First-principles data

## Au₄Ga₄Ni₃PdPt₄ in No. 107
HSE06 results
enthalpy of formation: -0.39 eV per atom

## V3Ru4Zn in R-3m
r2SCAN+SOC results
enthalpy of formation: -0.38 eV per atom

## Al₃In₄P₆Sb in No. 160
PET-OMAD-S (machine-learned potential) results
enthalpy of formation: -0.27 eV per atom

## LaGa2Si2 in P-3m1
SevenNet-0 (machine-learned potential) results
enthalpy of formation: -0.47 eV per atom

## calcium nickel arsenide (Ca₂Ni₃As) in No. 166
LDA results
remark: doubtful: it includes the strain energy of another functional's geometry
enthalpy of formation: -0.43 eV per atom

## AgF₄Sb in No. 31
r2SCAN results
remark: doubtful: it includes the strain energy of another functional's geometry
enthalpy of formation: -2.01 eV per atom

## Rb2Ni2ZnO4 in C2/c
PBE+U results
enthalpy of formation: -1.32 eV per atom

## Cs2AgCuTe2 in P-6m2
PBEsol results
enthalpy of formation: -0.57 eV per atom

## Cs2PdCdBr6 in I4/mmm
r2SCAN results
enthalpy of formation: -1.38 eV per atom

## Cs2TeO2F4 in I4/mmm
HSE06 results
enthalpy of formation: -2.15 eV per atom

## CTaTe₂V in No. 156
LDA results
remark: doubtful: it includes the strain energy of another functional's geometry
enthalpy of formation: -0.47 eV per atom

## arsenic triselenide in No. 164
MACE-MPA-0+D3(BJ) (machine-learned potential) results
enthalpy of formation: -0.15 eV per atom
experimental value: As2Se3 (rhomb): formation enthalpy -0.2125 eV/atom (298 K)

## Cd-Ga-Sn compound Cd₂Ga₂Sn₃ in No. 15, P1̄ ordering, 75% unlike pairs
r2SCAN results
enthalpy of formation: 0.14 eV per atom

## Ag2SnSe2Te in Cmc21
r2SCAN results
enthalpy of formation: -0.24 eV per atom

## C₄PbSi₄Sn in No. 8
vdW-DF3-opt1 results
remark: doubtful: it includes the strain energy of another functional's geometry
enthalpy of formation: 0.43 eV per atom

## Ni-Fe-Co-Pd compound Ni₂Fe₂Co₂Pd in No. 6, Pm ordering, 46% unlike pairs
r2SCAN results
remark: doubtful: it includes the strain energy of another functional's geometry
enthalpy of formation: 0.04 eV per atom

## PbMg2Se2Te in P3m1
SCAN+rVV10 results
enthalpy of formation: -0.96 eV per atom

## zirconium platinum boride (Zr₂Pt₆B) in No. 225
PBEsol results
enthalpy of formation: -0.76 eV per atom

## Pb₄SSe₂Te in No. 160, R3m ordering, 30% unlike pairs
PBEsol results
enthalpy of formation: -0.50 eV per atom

## Cd₄CsO₂Rb₃Te₄ in No. 1
rSCAN results
remark: doubtful: it includes the strain energy of another functional's geometry
enthalpy of formation: -1.05 eV per atom

## MnFe5Ga4 in P4/mmm
HSE06 results
remark: doubtful: the cell isn't fully relaxed
enthalpy of formation: 0.07 eV per atom

## CaCu₂GeSe₄ in No. 121
SOGGA results
enthalpy of formation: -0.57 eV per atom

## Nb5Ag3 in Cmm2
PET-MAD-S 1.6 (machine-learned potential) results
enthalpy of formation: 0.11 eV per atom

## Cl₄I₂K₂Se in No. 139
HSE06 results
remark: doubtful: it includes the strain energy of another functional's geometry
enthalpy of formation: -0.97 eV per atom

## MoRh6Ga in P4/mmm
r2SCAN+SOC results
remark: doubtful: it includes the strain energy of another functional's geometry
enthalpy of formation: -0.33 eV per atom

## lithium tungsten fluoride (Li₂WF₆) in No. 163
r2SCAN results
enthalpy of formation: -2.73 eV per atom

## FeCuS3 in R-3
HSE06 results
remark: doubtful: it includes the strain energy of another functional's geometry
enthalpy of formation: -0.02 eV per atom

## platinum zinc silicide (PtZn₂Si) in No. 194
r2SCAN results
enthalpy of formation: -0.35 eV per atom

## bismuth niobate in No. 15
SevenNet-l3i5 (machine-learned potential) results
enthalpy of formation: -2.05 eV per atom

## Nb-Ni-Al compound Nb₂Ni₅Al in No. 47
PET-OMat-S (machine-learned potential) results
remark: doubtful: it relaxed to a cell whose proportions differ from the given one's by over 8%
enthalpy of formation: -0.17 eV per atom

## Ti-Mo compound Ti₃Mo in No. 74
PET-MAD-S 1.6 (machine-learned potential) results
remark: doubtful: it relaxed to a cell whose proportions differ from the given one's by over 8%
enthalpy of formation: 0.00 eV per atom

## InCdGaF6 in P312
SCAN+rVV10 results
remark: doubtful: it includes the strain energy of another functional's geometry
enthalpy of formation: -2.47 eV per atom